[DFT (PBEsol)] monoclinic Pb3Zn2Te5 in No. 12 (remark: without LO-TO splitting): highest optical phonon frequency at Γ = 150 1/cm
[SG4] InTaO4 in Cmmm: calculated E_gap = 2.48 eV
[DFT (PBEsol)] hexagonal SrCuP in No. 194: D(E) averaged from about 0.2 eV below to about 0.2 eV above E_F = 0.126 states/eV per atom
[SOGGA] monoclinic Pd4AuSn in No. 12, +1.5% uniaxial strain along [001]: mean atomic volume = 15.6 A^3/atom